Simulation summary

* monoclinic HfO2, Ba_Hf defect, charge -1, spin 1/2, about C1 symmetry, nucleus: Hf with 7 O at 2.04 to 2.21 Å, 2.16 Å from the atom with the most spin: PBEsol on HSE06 geometries (remark: this charge is never the stable one) N↑ − N↓ in the atom's Voronoi cell -0.005 electrons